Computed values

Within DFT-LDA, Tl2InN3O6 in C2, no. 5 (remark: doubtful) is found to have a hole effective mass (harmonic mean over directions) of 1.465 m0.
Within rVV10, AsSe2 in C2 is found to have a hole effective mass (harmonic mean over directions) of 0.370 m0.
A sheet of ordered GaSe0.5S0.5 in P2/m, no. 10 (2 layers) was studied in r2SCAN+D4, where its hole effective mass (harmonic mean over directions) equals 3.922 m0.
NaAgInGaTe4 in I-4, no. 82 was studied in DFT (r2SCAN), where its hole effective mass (harmonic mean over directions) equals 0.289 m0 and its formation energy referenced to the I-42m phases of NaAgIn2Te4 and NaAgGa2Te4 equals -1.931 meV atom⁻¹.
A sheet of At2Br in C2, no. 5 (1 layer) was studied in r2SCAN+D3(BJ), where its hole effective mass (harmonic mean over directions) equals 1.278 m0.
Within mBJ, PbGe2Si5 in Fmm2, no. 42 is found to have a hole effective mass (harmonic mean over directions) of 0.187 m0 and a median energy of optical transitions of 3.802 eV.
Sr2P2O7 in C2/m, no. 12 was studied in DFT (r2SCAN) (remark: doubtful), where its hole effective mass (harmonic mean over directions) equals 2.755 m0.
Within TASK, Rb2Ag2HfTe4 in C222, no. 21 is found to have a hole effective mass (harmonic mean over directions) of 0.817 m0.
Within r2SCAN+D3(BJ)-ATM, LuCuO3 in Pnma, no. 62 (remark: doubtful) is found to have a hole effective mass (harmonic mean over directions) of 2.734 m0.
Sc2S2Te in Immm, no. 71 was studied in DFT (PBEsol), where its hole effective mass (harmonic mean over directions) equals 0.249 m0, its GH equals 32.22 GPa, its E_VRH equals 80.45 GPa, its VRH Poisson's ratio equals 0.249 and its aggregate compressional wave velocity VP equals 4.985 km s⁻¹.
K2SBrCl5 in I4mm, no. 107 was studied in DFT (PBEsol), where its hole effective mass (harmonic mean over directions) equals 1.660 m0, its maximum zone-centre vibrational frequency of the computational cell equals 351.3 cm^-1 and its formation energy referenced to the Fm-3m phases of K2SCl6 and K2SBr6 equals 3.813 meV atom⁻¹.
Within DFT-LDA, ZrGeO4 in P4/nbm, no. 125 (remark: doubtful) is found to have a hole effective mass (harmonic mean over directions) of 2.025 m0.